First-principles data

formula	space group	method	result
KO4SrV	P2_12_12_1, No. 19	r²SCAN	elastic constant (C44) 34.5 GPa; elastic constant (C55) 32.5 GPa; elastic constant (C66) 31.3 GPa
Ag2Ba2CuF14Mg	P-1, No. 2	r2SCAN+U	energy above hull 53 meV/atom; density 5.13 g/cm³